Simulation summary

[r2SCAN0] V2Si2O7 (C2/m, No. 12), substitutional boron impurity at the silicon site, 1 out of 6 (remark: doubtful: the cell isn't fully relaxed): computed largest gap near EF = 1.450 eV, computed E_LUMO − E_HOMO = 1.370 eV, net μ_spin per cell = 11 Bohr magnetons, largest local magnetic moment (spin contribution) = 1.673 Bohr magnetons
[HSEsol] GaSn2Sb (I-42d), (110) surface, 6.7 Å film: N(E) within ~0.2 eV of EF = 0.166 states/eV per atom
[DFT-PBEsol] Hf3Co2Ga4 (P3, No. 143), neutral cobalt vacancy (next to 6 Ga and 3 Hf), calculated in a cell of 27 atoms: N(E) within ~0.4 eV of EF = 0.486 states/eV per atom
[PET-OMat-S+D3(BJ) (machine-learned potential)] Mg10SeSTe8 (C222, No. 21): bulk modulus B = 40 GPa
[DFT-r2SCAN] ZrCr3Mo3P4 (P-6m2) (remark: doubtful): heat of formation = -0.58 eV per atom
[DFT-PBEsol] Rh3Al (I4/mmm, No. 139), (100) surface, 7.6 Å thick: E_surf = 2.56 J/m²
[DFT-r2SCAN] CdHg3Se4 (Pmn21): heat of formation = -0.36 eV per atom
[MACE-MPA-0+D3(BJ) (machine-learned potential)] Cd2SeTe (P3m1, No. 156), neutral cadmium vacancy (next to 1 Se and 3 Te), 36-atom supercell, elemental reference states: defect formation enthalpy ΔHf = 1.57 eV
[MVS] Mg2LaPd (Cmcm, No. 63), (100) surface, 10.7 Å thick: workfunction = 3.20 eV
[DFT-PBEsol] Sr3Sc4O9 (R3), Ca substituting for Sc (site 2 of 4), 1 in 8: substitution energy = 3.96 eV
[BEEF-vdW] Hf3ZrC4 (P4/mmm, No. 123), neutral carbon vacancy (next to 5 Hf and 1 Zr), calculated in a cell of 32 atoms: N(E) within ~0.4 eV of EF = 0.194 states/eV per atom
[DFT-PBEsol] Nb2Co (I4/mcm), (101) surface, 5.7 Å film: workfunction = 4.22 eV
[DFT-r2SCAN] Y4InSeS2 (I-4m2, No. 119): bulk modulus B = 76 GPa
[MGGAC] palmierite-type Ba3Nb2O8: computed largest gap near EF = 5.628 eV, computed E_LUMO − E_HOMO = 5.628 eV
[PET-OMAD-S+D3(BJ) (machine-learned potential)] InAlSe3 (R3m): Voigt–Reuss–Hill shear modulus = 21.67 GPa, VRH Young's modulus = 56.42 GPa, elastic constant C11 = 96.05 GPa, elastic constant C12 = 38.41 GPa, elastic constant C13 = 26.15 GPa, elastic constant C33 = 64.73 GPa
[DFT-PBEsol] Ta5Sn, (010) surface slab, ≈14-Å-thick layer, film plane {110} in the underlying cubic frame, outermost Ta exchanged for V (remark: doubtful): avg. NN distance rNN = 2.710 angstrom, thickness t measured between outermost atomic centres = 10.98 angstrom, distance from a substituted site to the nearest host atom in the film = 2.584 angstrom